We ran transition-state theory on r2SCAN+rVV10 on the reaction Si3H8(g) → SiH(SiH3)2* + H* (dissociative adsorption) at the two atoms of one dimer (bare Si and bare Si) on bare silicon (001) wafer surface, 2×1 reconstructed (2.36 nm² simulation cell) (remark: this method missed its lab check on barriers) and found that its log10 k (s⁻¹) for barrier crossing from the adsorbed state, 800 °C is 11.2 and its log10 k (s⁻¹) for barrier crossing from the adsorbed state, 1000 °C is 11.4.